Task: estimate the DFT-r2SCAN result for PrZr3F15 (space group R3m).
Answer: no 1.560 and index of refraction for c-polarized light 1.559

Task: estimate the DFT-r2SCAN result for potassium iodate (space group R3c).
Answer: Kurtz–Perry effective second-harmonic generation coefficient dKP 9.36 pm/V, maximum second-order NLO coefficient d for co-polarized fundamental and SH waves 12.6 pm/V and Miller's rule coefficient Δ 0.778 pm/V

Q: What does DFT-r2SCAN give for TlSc₂F₇ (space group Cmmm) (remark: without LO-TO splitting)?
A: The highest phonon wavenumber at q = 0 (without LO–TO splitting) is 526 cm-1.

Task: estimate the DFT-r2SCAN result for AgPtRhO₄ (space group Imma) (T/K = 600).
Answer: frequency at 50% cumulative lattice thermal conductivity for 100 nm grains 144 cm-1 and frequency at 90% cumulative lattice thermal conductivity for 100 nm grains 313 cm-1

Task: estimate the DFT-r2SCAN result for V₃B₄ (space group Immm).
Answer: vibrational free energy at 50 K 94 meV per atom, vibrational free energy at 100 K 94 meV per atom, vibrational free energy at 200 K 91 meV per atom, vibrational free energy at 298 K 82 meV per atom, vibrational free energy at 600 K 26 meV per atom and vibrational free energy at 1000 K -100 meV per atom

Q: What does DFT-r2SCAN give for spinel Lu₂MnS₄?
A: The total magnetic moment per atom is 0.00 Bohr magnetons per atom.

Q: What does r²SCAN+U give for InMoO₄ (space group Cmmm) (T/K = 600)?
A: The phonon thermal conductivity is 7.7 W/m-K, the lattice thermal conductivity κ_pure of isotopically pure material is 7.7 W/m-K, the polycrystalline lattice thermal conductivity (100 nm grain size) is 6.5 W/m-K, the lattice heat diffusivity is 2.4 mm²/s, the isochoric heat capacity per unit volume is 3.18 MJ/(m³ K) and the heat-capacity-weighted anharmonic linewidth (% of frequency) is 5.6.

Q: What does r²SCAN + spin-orbit coupling give for n-type carriers in Cu₂CdGeSe₂S₂ (space group C2) (remark: The undoped crystal's own electrons and holes change the coefficient by 10 μV/K or more up to 10¹⁸ per cm³ at 600 K and up to 10¹⁹ at 900 K, and the second set's often at heavier doping and lower temperature too. Those values hang on the gap, and on giving electrons and holes the same relaxation time. r2SCAN usually makes a gap too narrow. HSE06 gives these bands a gap of 1.18 eV)?
A: The peak relaxation-time-normalized power factor at 300 K with S at least 100 μV K⁻¹ in absolute value is 1.1 ×10¹⁰ W/(m K² s), the peak relaxation-time-normalized power factor at 600 K with S at least 100 μV K⁻¹ in absolute value is 3.2 ×10¹⁰ W/(m K² s) and the peak relaxation-time-normalized power factor at 900 K with S at least 100 μV K⁻¹ in absolute value is 15 ×10¹⁰ W/(m K² s).

Task: estimate the DFT-r2SCAN result for ordered In₀.₂₅Ga₀.₇₅N (space group Cm).
Answer: temperature coefficient of the conduction band edge at 300 K (fixed lattice) -0.12 meV/K, ZPR_c at fixed lattice constants -63 meV and CBM renormalization at 300 K without thermal expansion -83 meV

Task: estimate the r²SCAN+U result for LiMnVO₄ (space group Cmcm).
Answer: root-mean-square displacement of Li along one axis at 0 K 0.090 Å, root-mean-square displacement of Mn along one axis at 0 K 0.044 Å, root-mean-square displacement of V along one axis at 0 K 0.038 Å and root-mean-square displacement of O along one axis at 0 K 0.059 Å

Q: What does DFT-r2SCAN give for Ti₅Ge₃ (space group P6₃/mcm)?
A: The critical temperature Tc (Coulomb pseudopotential μ* = 0.10) is 0.00 K and the critical temperature Tc (Coulomb pseudopotential μ* = 0.16) is 0.00 K.

Q: What does DFT-r2SCAN give for Mg₂ZnP₂ (space group P3m1)?
A: The mean longitudinal optical phonon energy is 38 meV.